{"formula": "film of Er3Si5 on CdSe(10-10)", "xc": "r2SCAN with HSE06 band edges", "remark": "this method failed a lab check: a barrier's change between two contacts on one III–V crystal; this method failed a lab check: a barrier's change between two nitrides or other such compounds on Si or Ge; 4f levels left out", "electron barrier [eV]": -0.39, "hole barrier [eV]": 1.81}